Calculated properties

Al$_{3}$PAsSb [Cm] was studied in PET-OMat-S (machine-learned potential) (remark: without LO-TO splitting), where its highest-frequency Γ mode without LO–TO splitting equals 403 cm⁻¹.
Within rVV10, WOI$_{4}$ [I4/m] (remark: without LO-TO splitting) is found to have a highest-frequency Γ mode without LO–TO splitting of 477 cm⁻¹.
the Pd-Zn compound Pd$_{3}$Zn [Pm$\bar{3}$m] (biaxially strained by -0.75% in the (001) plane) was studied in PBEsol (remark: without LO-TO splitting), where its highest-frequency Γ mode without LO–TO splitting equals 233 cm⁻¹.
Within MACE-MPA-0 (machine-learned potential), Ca2SnGeSe4 [P2/m] (-2.25% biaxial strain in the (001) plane, other dimensions held) (remark: without LO-TO splitting) is found to have a highest-frequency Γ mode without LO–TO splitting of 209 cm⁻¹.
Within PBEsol, the Ti-Rh-In compound TiRh$_{3}$In$_{2}$ [P4/mmm] (remark: without LO-TO splitting) is found to have a highest-frequency Γ mode without LO–TO splitting of 267 cm⁻¹.
the Mo-Co compound MoCo [Pmma] was studied in HSEsol (remark: without LO-TO splitting), where its highest-frequency Γ mode without LO–TO splitting equals 272 cm⁻¹.
the Sc-Hg-Zn-Al compound ScHgZnAl [F$\bar{4}$3m] (lattice parameters set to ScAgZnAl values) was studied in PBEsol (remark: without LO-TO splitting), where its highest-frequency Γ mode without LO–TO splitting equals 234 cm⁻¹.
Within r²SCAN+D3(BJ), the lithium mercury bromide LiHgBr$_{3}$ [C2/m] (remark: without LO-TO splitting) is found to have a highest-frequency Γ mode without LO–TO splitting of 281 cm⁻¹.